- Ag2MgGeO4 (space group I-4): GLLB-SC calculated GLLB-SC band gap 1.93 eV
- Na$_5$AsSe$_4$Br$_2$ (space group Amm2): GLLB-SC calculated GLLB-SC band gap 2.43 eV